First-principles data

At the r2SCAN ΔSCF on r2SCAN+rVV10 geometries level, an F atom (bonded to Mo; one of 3 alike) of intact adsorbed MoF6 on am-HfO₂ with a surface F concentration of 6.7 at./nm² (adsorbed at a surface density of 0.84 × 10¹⁴ per cm²) (remark: its lab check passed, but had no case like this; one small patch, and a learned potential made the glass; the surface is metastable, as it has a lower form; a bond of the surface opens; less sure, as electrons probably drifted into a level that the hole pulls down) shows a core-level F 1s binding energy (from the vacuum level of the adsorbate-free surface, calibrated to one measured line) of 690.63 eV.

According to HSE06-D3(BJ)//r2SCAN+rVV10, the etch step (*O)SiF3 + HF(g) + H2O(g) → *OH + H2O(g) + SiF4(g) (HF breaking the last Si-O back bond, with H2O as the proton's relay; once the site has reacted with 2 HF) on amorphous SiO₂ with 1.4 × 10¹⁴ free OH groups/cm² (initial d(Si-F) = 1.56, 1.57, 1.58 Å and d(Si-O) = 1.59 Å at the reacting Si, 1.59 Å bond broken, cell area 1.45 nm²) (remark: not checked against measurements; one patch of a glass that a learned potential made; one site of one small amorphous model; the surface is metastable, as it has a lower form) has a co-adsorption energy of both molecules before reaction (negative if bound) of -1.22 eV, a reaction energy (from the separated reactants to the separated products) of 0.06 eV, a reaction energy (from the separated reactants to the adsorbed products, before desorption) of -1.07 eV and a desorption energy of both gaseous products of 1.13 eV.

At the HSE level, a Nb-on-Ga substitution (Nb_Ga) in CuAu-type InGaAs₂ (ordered alloy, lowest-energy configuration for each charge state) (remark: not checked against measurements) shows a change in formation energy at a hydrostatic volume change of -1.5% (charge +1, Fermi level at the valence band top) of 49 meV, a change in formation energy at a hydrostatic volume change of +1.5% (charge +1, Fermi level at the valence band top) of -46 meV, a change in formation energy at -2% biaxial strain in the (001) plane (charge +1, Fermi level at the valence band top) of 176 meV, a change in formation energy at +2% biaxial strain in the (001) plane (charge +1, Fermi level at the valence band top) of -134 meV, a change in formation energy at -1% strain under uniaxial stress along [100] of the tetragonal cell (charge +1, Fermi level at the valence band top) of 80 meV and a change in formation energy at +1% strain under uniaxial stress along [100] of the tetragonal cell (charge +1, Fermi level at the valence band top) of -8 meV.

At the PBEsol with a finer k-mesh on r2SCAN+rVV10 geometries level, a short-circuited Ru(0001)/ZrO₂(111)/Ru(0001) capacitor with a polar Pca2_1 film (6 cation planes thick, hcp Ru strained to fit the film, abrupt single-domain model, polarization counted from cubic fluorite, with 1/2 O removed for each outermost cation at its top interface, polarized toward the top interface) (remark: the same calculation in HSE06 missed its lab check) shows an electron barrier (interface that the polarization points away from) of 1.32 eV, an electron barrier (interface that the polarization points toward) of 1.20 eV, a hole barrier (interface that the polarization points away from) of 2.50 eV and a hole barrier (interface that the polarization points toward) of 2.62 eV.

According to r2SCAN ΔSCF, an O atom (neighbours Ga at 1.85 Å (which has 4 O), Ga at 1.96 Å (5 O), Zn at 2.01 Å (4 O), Ga at 2.18 Å (5 O)) in amorphous Ga-Zn oxide (Ga:Zn = 1:1) (defect-free, quenched sample 5) (remark: not checked against measurements; a learned potential made the glass) has a core-level O 1s binding-energy shift (relative to its element's mean in the defect-free film) of 0.24 eV.

According to r2SCAN on HSE06 geometries, a Si–As defect pair (Si_Ge–As_Ge) in rutile germania (space group P4₂/mnm, No. 136) (charge 0, spin 1/2, about C2v symmetry, nucleus: O with 2 Ge at 1.86 to 1.88 Å and 1 As at 1.95 Å, 1.95 Å from the atom with the most spin, mean of 2 alike) (remark: this charge is never the stable one) has a quadrupole coupling eQVzz/h of ¹⁷O of 8.07 MHz and a net spin on the atom (in its Voronoi cell) of 0.067 electrons.

At the RPBE on rescaled r2SCAN geometries level, B trapped at a vacancy of Ta in Ta2C (space group P-3m1) (B next to 1 C and 4 Ta, including the vacancy's formation, B taken from B2H6 with release of H2, removed Ta referred to the pure element) (remark: not checked against measurements) shows a solution energy (without zero-point energy) of 4.23 eV and a solution energy (with zero-point energy from r2SCAN) of 3.89 eV.

At the RPBE//r2SCAN+rVV10 level, the etch step CH2F2(g) → CH2F (on 1 O and 1 Zn) + F (on 1 Zn), with the surface's Zn-O formed, and Zn-O parted (CH2F2 breaking its C-F bond) on wurtzite-phase ZnO (101̄0) surface without adsorbates (in-plane cell area of 1.34 nm²) (remark: not checked against measurements) shows an activation barrier (from the adsorbed state) of 1.36 eV, a transition-state energy (relative to the separated reactants) of 1.38 eV and a reverse barrier of 2.28 eV.

According to HSE06//r2SCAN+rVV10, the reaction HI(g) → I(surface) + 1/2 H2(g) on bare buckled-dimer Ge(100), p(2×2) cell, following iodine adsorption to 9.4 × 10¹⁴ cm⁻² (cell area 1.28 nm²) (remark: r2SCAN+rVV10 missed its lab check on metals; a rebuilt layer, which a real surface needn't reach) has a mean reaction energy (from zero up to this coverage) of -0.81 eV.

At the HSE level, C on N's site next to Li on Al's site in wurtzite AlN (space group P63mc) (charge -2, spin 1/2, about C3v symmetry, nucleus: Al with 4 N at 1.87 to 1.90 Å, 4.25 Å from the atom with the most spin, mean of 6 alike) shows a quadrupole coupling eQVzz/h of ²⁷Al of 2.21 MHz, a field-gradient asymmetry η of 0.88, a net spin on the atom (in its Voronoi cell) of 0.002 electrons and a net p spin on the atom (in its PAW sphere) of 0.001 electrons.

At the RPBE on rescaled r2SCAN geometries level, a free-standing (0001) slab, 3.1 nm thick, of Pd₂Al₃ (space group P3̄m1, No. 164) (30 atomic layers thick, terminated on each side by Al 1.02 Å above the next Pd plane before relaxation, current in the [11̄00] direction at 300 K) (remark: not checked against measurements) shows a ballistic conductance per width of 21.8 G₀/nm, a ballistic conductance per cross-sectional area of 0.539 ×10¹⁵ S/m², a ratio to the bulk's ballistic conductance per area of 0.963 and a ratio to the bulk's conductivity (at the same constant relaxation time) of 0.893.

At the HSE06 (partly with r2SCAN force constants) + T-matrix and Boltzmann transport level, a Ga-on-Zn substitution (Ga_Zn) in zinc telluride (space group F4̄3m, No. 216) (+1 charge state, excluding phonon scattering by free carriers) (remark: the same calculation in r2SCAN missed its lab check on dopants that give free carriers; the defect's scattering is probably a little low) shows a lattice thermal conductivity at 300 K (1e17 defects/cm³) of 17.9 W/(m K), a lattice thermal conductivity at 300 K (1e18 defects/cm³) of 17.9 W/(m K), a lattice thermal conductivity at 300 K (1e19 defects/cm³) of 17.8 W/(m K), a lattice thermal conductivity at 300 K (1e20 defects/cm³) of 16.9 W/(m K) and a lattice thermal conductivity at 300 K (1e21 defects/cm³) of 12.0 W/(m K).

According to transition-state theory on rev-vdW-DF2 with r2SCAN+rVV10's prefactor, an isolated Ti adatom on the bare NiAl(110) surface (remark: the same calculation in r2SCAN+rVV10 missed its lab check on barriers) has a rate per path of hopping in the second easiest direction (25 °C) of 4.2 s⁻¹, a rate per path of hopping in the second easiest direction (100 °C) of 1000 s⁻¹, a rate per path of hopping in the second easiest direction (250 °C) of 530000 s⁻¹ and a rate per path of hopping in the second easiest direction (400 °C) of 1.7e+07 s⁻¹.

At the PBEsol on HSE06 geometries level, Zn on Si's site next to interstitial Cr in diamond cubic Si (space group Fd-3m) (charge 0, spin 2, about Cs symmetry, nucleus: Zn with 4 Si at 2.28 to 2.53 Å and 1 Cr at 2.45 Å, part of the defect, 2.45 Å from the atom with the most spin) shows a quadrupole coupling eQVzz/h of ⁶⁷Zn of -39.6 MHz and a net spin on the atom (in its Voronoi cell) of 0.004 electrons.

According to rev-vdW-DF2, Co on B's site in free-standing monolayer h-BN has a most stable charge with Fermi level in mid gap of 0.00 e.

At the r2SCAN+rVV10 level, the reaction Ge-Se + NH3 → Ge-NH2 + H-Se of one molecule with one Ge-Se bond in a-GeSe₂ (one site chosen for a low-lying TS, d(Ge–Se) = 2.37 Å, ∠Ge–Se–Ge = 101°, 4 Se on the attacked Ge, 2 Ge on the leaving Se) (remark: barely checked against measurements; a learned potential made the glass; probably about 0.2 eV too low, to judge by coupled cluster on molecules; a higher saddle may lie on the way) shows a transition-state energy (relative to the free gas and the empty glass) of 0.34 eV and an activation barrier (from the molecule's lowest state beside the bond) of 0.75 eV.

According to rev-vdW-DF2, an ordered monolayer of the amine C8H19N (R-NH2 → RNH2*, R = octyl) on bare Al(111) (remark: not checked against measurements; a thicker slab binds a little more weakly; a small difference, which magnifies errors) has a reaction energy per added molecule (on going from 3.63 to 4.15 per nm², negative if favourable) of -0.8 eV and a reaction energy per added molecule (on going from 4.15 to 4.84 per nm², negative if favourable) of -0.9 eV.

At the HSE06 ΔSCF on r2SCAN geometries level, a Ga atom (with a share of the trapped electrons; neighbours O at 1.89, 1.93 and 2.00 Å; nearest metal Zn at 2.45 Å; 3.59 Å from the defect) at interstitial H (charge -1; as a hydroxyl; nearest metals Ga at 2.3 Å, Ga at 2.6 Å, Ga at 2.7 Å, Zn at 3.0 Å and Ga at 3.2 Å) in amorphous ternary oxide containing gallium and zinc in a mole ratio of 5 to 1 (remark: not checked against measurements; a learned potential made the glass; metals trap two of the electrons; includes a lasting rearrangement of the glass; without the cell's charged background, about 0.2 eV higher per unit of positive charge) shows a core-level Ga 2p binding-energy shift (relative to its element's mean in the defect-free film) of -0.32 eV.

According to r2SCAN ΔSCF, Mg on Sc's site next to N on O's site in cubic Sc2O3 (space group Ia-3) (charge 0, on the Sc site with 6 O at 2.08 to 2.16 Å, atom: Mg with 5 O at 1.97 to 2.14 Å, part of the defect) (remark: such values missed their lab check, which had only other elements; the frozen core may make Mg's shifts 10 to 20% too large) has a core-level Mg 2p binding-energy shift (relative to Mg on Sc's site at charge -1) of 0.20 eV, an initial-state part of the Mg 2p shift (relative to Mg on Sc's site at charge -1) of 0.23 eV and a final-state (screening) part of the Mg 2p shift (relative to Mg on Sc's site at charge -1) of -0.03 eV.

According to optB88-vdW//rev-vdW-DF2, atomic H adsorbed on Mo(110) precovered with 2.3 (EtCp) per nm² (1.75 nm² cell) (remark: the same calculation in rev-vdW-DF2 missed its lab check on clean surfaces) has a formation energy (against H2(g)) of -0.67 eV.

At the r2SCAN molecular dynamics level, a knocked-on arsenic atom in aluminum arsenide (space group F4̄3m, No. 216) (single 32.6 eV recoil event in a 144-atom cell at 0 K, 4-fold Al coordination, launched ~3° from [110] and 33° from the vector to a bonded neighbour, initial line of flight passing 0.2 Å from the As atom 4.0 Å ahead) shows a kinetic energy of the struck atom (at 6.18 fs) of 30.61 eV, a kinetic energy of the struck atom (at 8.74 fs) of 28.50 eV, a kinetic energy of the struck atom (at 12.78 fs) of 24.41 eV, a kinetic energy of the struck atom (at 18.66 fs) of 20.65 eV, a kinetic energy of the struck atom (at 26.61 fs) of 16.89 eV and a kinetic energy of the struck atom (at 40.96 fs) of 4.53 eV.

According to r²SCAN, an O atom (bonded to 3 In and 1 Ga; 3.47 Å from the defect) at an O vacancy with one H 2.2 Å away (charge -1; as H on metal; the missing O was bonded to 4 In; the metals nearest to the vacant site are In at 1.8 Å, In at 2.0 Å, In at 2.4 Å, In at 2.6 Å and In at 3.7 Å) in amorphous InGaZnO_x (In/Ga/Zn molar ratio 3/1/1) (remark: such values missed their lab check; a learned potential made the glass; it may ionize in a larger cell; metals trap two of the electrons, and in HSE06 such forms are almost never as stable as charge +1) has a quadrupole coupling C_Q of ¹⁷O of -2.11 MHz and a field-gradient asymmetry η of 0.85.

At the HSE level, tetragonal P42/nmc ZrO₂ with Sc and W substituting 6.25% and 3.12% of the cations, respectively (σ = 0, single SQS configuration, Zr₂₉Sc₂WO₆₄) (remark: not checked against measurements) shows a shortest edge of the pseudocubic cell of 5.074 Å, a middle edge of the pseudocubic cell of 5.077 Å and a longest edge of the pseudocubic cell of 5.226 Å.

According to HSE, a C vacancy near the interface of nitrided SiO2 on the polar faces of 4H-SiC (3.8 Å into the 4H-SiC from interface 1, the Si face, (0001), of 4H-SiC against nitrided SiO2, at a site bonded to 4 Si) (remark: one site in one model) has a net spin moment (charge state -1) of 1 μB, a shortest distance across the vacancy, Si-Si (charge state -1) of 2.63 Å and a largest Hirshfeld spin of one atom, on Si (charge state -1) of 0.25 μB.